Computed values

We ran r2SCAN+rVV10 on BaInP (Pnma) and found that its closest In–P contact distance is 2.60 Å and its closest Ba–P contact distance is 3.19 Å.
When Mg5CdO6 (C2/m) is calculated with r2SCAN meta-GGA, the closest Mg–O contact distance is 2.03 Å and the closest Cd–O contact distance is 2.26 Å.
When MgIn$_2$N$_2$ (R-3m) is calculated with r2SCAN meta-GGA, the closest In–N contact distance is 2.22 Å and the closest Mg–N contact distance is 2.31 Å.
When CaCo$_2$P$_2$ (I4/mmm) is calculated with r2SCAN meta-GGA, the closest Co–P contact distance is 2.22 Å and the closest Ca–P contact distance is 3.00 Å.
We ran r2SCAN+rVV10 on Ca2GeS4 (Pnma) and found that its closest Ge–S contact distance is 2.19 Å and its closest Ca–S contact distance is 2.77 Å.
When PdP2O6 (Pmna) is calculated with r2SCAN meta-GGA, the closest P–O contact distance is 1.50 Å and the closest Pd–O contact distance is 2.00 Å.
When KLaGeS4 (P21) is calculated with r2SCAN+rVV10, the closest Ge–S contact distance is 2.18 Å, the closest La–S contact distance is 2.90 Å and the closest K–S contact distance is 3.21 Å.
We ran r2SCAN meta-GGA on LaPtO3 (Pbcm) and found that its closest Pt–O contact distance is 1.95 Å and its closest La–O contact distance is 2.43 Å.